{"compound": "amorphous InGaZnO4 (cooled at 270 K/ps)", "system": "H atom (neighbours Ga at 1.55 Å (which has 3 O); nearest O at 2.71 and 2.74 Å) at interstitial H (charge -1; as H on metal; nearest metals Ga at 1.6 Å, Zn at 3.0 Å, In at 3.0 Å, Zn at 3.1 Å and Ga at 3.2 Å)", "method": "LAK on r²SCAN geometries", "remark": "such values missed their lab check, which had only other elements; a learned potential made the glass; usually not the lowest form at this charge; includes a lasting rearrangement of the glass", "C_Q(²H) [MHz]": 0.083, "asymmetry parameter of the nuclear quadrupole interaction": 0.03}
{"compound": "amorphous In-Ga-Zn oxide (In:Ga:Zn = 1:2:1)", "system": "H atom (neighbours In at 1.82 Å (which has 5 O), In at 2.00 Å (5 O); nearest O at 2.74 and 2.76 Å) at an O vacancy holding two H (charge 0; as two H on metals; the missing O was bonded to 3 In; nearest metals In at 2.1 Å, In at 2.1 Å, In at 2.1 Å, Ga at 3.2 Å and Zn at 3.7 Å)", "method": "r²SCAN", "remark": "such values missed their lab check, which had only other elements; a learned potential made the glass", "C_Q(²H) [MHz]": 0.040, "asymmetry parameter of the nuclear quadrupole interaction": 0.75}
{"compound": "amorphous In-Ga oxide (In:Ga = 2:1)", "system": "H atom (of a hydroxyl; nearest O at 1.025 and 1.54 Å; its O has In at 2.08 Å (which has 4 O), In at 2.14 Å (6 O)) at an O vacancy holding two H (charge +2; as one H on metal and a hydroxyl; the missing O was bonded to 3 In and 1 Ga; nearest metals In at 2.1 Å, Ga at 2.1 Å, In at 2.4 Å, In at 2.6 Å and In at 3.3 Å)", "method": "LAK on r²SCAN geometries", "remark": "such values missed their lab check, which had only other elements; a learned potential made the glass", "C_Q(²H) [MHz]": 0.138, "asymmetry parameter of the nuclear quadrupole interaction": 0.17}
{"compound": "amorphous 5:1:6 indium-gallium-zinc oxide", "system": "H atom (neighbours Ga at 1.83 Å (which has 4 O), In at 1.87 Å (4 O), Zn at 2.03 Å (4 O); nearest O at 2.40 and 2.62 Å) at an O vacancy holding one H (charge +1; as H on metal; the missing O was bonded to 1 In, 1 Ga and 2 Zn; nearest metals Ga at 1.8 Å, Zn at 2.0 Å, In at 2.1 Å, Zn at 2.7 Å and Zn at 3.0 Å)", "method": "r²SCAN", "remark": "such values missed their lab check, which had only other elements; a learned potential made the glass", "C_Q(²H) [MHz]": 0.050, "asymmetry parameter of the nuclear quadrupole interaction": 0.53}
{"compound": "amorphous Ga-Zn oxide (Ga:Zn = 1:5)", "system": "H atom (neighbours Zn at 1.67 Å (which has 3 O), Zn at 1.74 Å (3 O); nearest O at 2.90 and 2.92 Å) at an O vacancy holding one H (charge -1; as H on metal; the missing O was bonded to 1 Ga and 2 Zn; nearest metals Zn at 1.8 Å, Zn at 2.1 Å, Zn at 2.7 Å, Zn at 2.7 Å and Ga at 2.9 Å)", "method": "LAK on r²SCAN geometries", "remark": "such values missed their lab check, which had only other elements; a learned potential made the glass; metals trap two of the electrons, and in HSE06 such forms are almost never as stable as charge +1", "C_Q(²H) [MHz]": 0.051, "asymmetry parameter of the nuclear quadrupole interaction": 0.55}
{"compound": "amorphous 5:1:3 indium-gallium-zinc oxide", "system": "H atom (neighbours Zn at 1.68 Å (which has 4 O), In at 1.74 Å (4 O); nearest O at 2.44 and 2.45 Å) at interstitial H (charge -1; as H on metal; nearest metals Zn at 1.7 Å, In at 1.7 Å, Zn at 2.5 Å, In at 3.1 Å and In at 3.3 Å)", "method": "HSE06 on r²SCAN geometries", "remark": "such values missed their lab check, which had only other elements; a learned potential made the glass; usually not the lowest form at this charge", "C_Q(²H) [MHz]": 0.099, "asymmetry parameter of the nuclear quadrupole interaction": 0.05}
{"compound": "a-In-Ga-O (cation ratio In:Ga = 1:5)", "system": "H atom (neighbours Ga at 1.66 Å (which has 5 O), In at 2.29 Å (6 O); nearest O at 2.43 and 2.48 Å) at interstitial H (charge -1; as H on metal; nearest metals Ga at 1.7 Å, In at 2.3 Å, Ga at 2.5 Å, In at 2.8 Å and In at 3.1 Å)", "method": "LAK on r²SCAN geometries", "remark": "such values missed their lab check, which had only other elements; a learned potential made the glass; usually not the lowest form at this charge", "C_Q(²H) [MHz]": 0.053, "asymmetry parameter of the nuclear quadrupole interaction": 0.40}
{"compound": "a-Ga-Zn-O (cation ratio Ga:Zn = 2:1)", "system": "H atom (neighbours Ga at 1.54 Å (which has 4 O); nearest O at 2.58 and 2.59 Å) at an O vacancy holding one H (charge -1; as H on metal; the missing O was bonded to 3 Ga; nearest metals Ga at 1.4 Å, Ga at 1.6 Å, Ga at 2.2 Å, Ga at 3.4 Å and Zn at 3.4 Å)", "method": "r²SCAN", "remark": "such values missed their lab check, which had only other elements; a learned potential made the glass; metals trap two of the electrons, and in HSE06 such forms are almost never as stable as charge +1", "C_Q(²H) [MHz]": 0.077, "asymmetry parameter of the nuclear quadrupole interaction": 0.01}
{"compound": "amorphous In-Ga-Zn oxide (In:Ga:Zn = 10:1:1)", "system": "H atom (of a hydroxyl; nearest O at 0.972 and 2.59 Å; its O has Zn at 2.06 Å (which has 4 O), In at 2.24 Å (6 O), In at 2.30 Å (6 O)) at interstitial H (charge -1; as a hydroxyl; nearest metals Zn at 2.5 Å, In at 2.6 Å, In at 2.7 Å, In at 3.4 Å and In at 3.6 Å)", "method": "HSE06 on r²SCAN geometries", "remark": "such values missed their lab check, which had only other elements; a learned potential made the glass; it may ionize in a larger cell; metals trap two of the electrons, and in HSE06 such forms are almost never as stable as charge +1; includes a lasting rearrangement of the glass", "C_Q(²H) [MHz]": 0.287, "asymmetry parameter of the nuclear quadrupole interaction": 0.03}
{"compound": "amorphous 3:1:2 indium-gallium-zinc oxide", "system": "H atom (neighbours Ga at 1.58 Å (which has 3 O), In at 2.24 Å (5 O); nearest O at 2.64 and 2.64 Å) at interstitial H (charge -1; as H on metal; nearest metals Ga at 1.6 Å, In at 2.2 Å, Zn at 3.2 Å, Zn at 3.3 Å and Zn at 3.3 Å)", "method": "LAK on r²SCAN geometries", "remark": "such values missed their lab check, which had only other elements; a learned potential made the glass; usually not the lowest form at this charge", "C_Q(²H) [MHz]": 0.082, "asymmetry parameter of the nuclear quadrupole interaction": 0.11}
{"compound": "amorphous 4:1:1 indium-gallium-zinc oxide", "system": "H atom (neighbours In at 1.77 Å (which has 4 O); nearest O at 2.56 and 2.58 Å) at interstitial H (charge -1; as H on metal; nearest metals In at 1.8 Å, In at 2.5 Å, In at 2.9 Å, Zn at 3.3 Å and Zn at 3.5 Å)", "method": "r²SCAN", "remark": "such values missed their lab check, which had only other elements; a learned potential made the glass; usually not the lowest form at this charge; includes a lasting rearrangement of the glass", "C_Q(²H) [MHz]": 0.057, "asymmetry parameter of the nuclear quadrupole interaction": 0.03}
{"compound": "a-In-Zn-O (cation ratio In:Zn = 1:3)", "system": "H atom (of a hydroxyl; nearest O at 1.030 and 1.49 Å; its O has Zn at 1.95 Å (which has 4 O), Zn at 1.98 Å (4 O), In at 2.28 Å (4 O)) at interstitial H (charge -1; as a hydroxyl; nearest metals Zn at 2.3 Å, Zn at 2.3 Å, Zn at 2.4 Å, Zn at 2.5 Å and Zn at 2.7 Å)", "method": "LAK on r²SCAN geometries", "remark": "such values missed their lab check, which had only other elements; a learned potential made the glass; it may ionize in a larger cell; metals trap two of the electrons, and in HSE06 such forms are almost never as stable as charge +1; includes a lasting rearrangement of the glass", "C_Q(²H) [MHz]": 0.127, "asymmetry parameter of the nuclear quadrupole interaction": 0.11}